Calculated properties

Compound & Symmetry & Functional & Result \\
\hline
CaScPd2As2 & P63/mmc & DFT-r2SCAN & volume 19 Å³ per atom \\
SnAg3Te4 & I-42m & r²SCAN+rVV10 & unscreened plasma energy of free electrons 2.78 eV; least unscreened plasma energy over polarisations 2.72 eV; lowest plasmon 13.18 eV; sunlight absorbed by an opaque piece 70 %; daylight through a 10 nm film 66 %; width of hyperbolic range 0.00 eV \\